First-principles data

At the binary-encounter-Bethe (BEB) theory on G0W0 levels//ωB97X-D3(BJ) level, gaseous La(OMe)2 (name: dimethoxolanthanum) (remark: not checked against measurements) shows a maximum total ionisation cross section by electron impact of 17.1 Å² and an electron kinetic energy at the ionisation cross-section peak (E_peak) of 69 eV.